Simulation summary

Crystal, Space group, Theory, Formation energy from the elements [eV atom⁻¹]
WBSe3, R3m, rev-vdW-DF2, -0.4
MgIn2Te4, P-42m, GGA-PBEsol, -0.4
WBS4, P2_1, r2SCAN+rVV10, -0.7
Hf2C, Fd-3m, r2SCAN meta-GGA, -0.8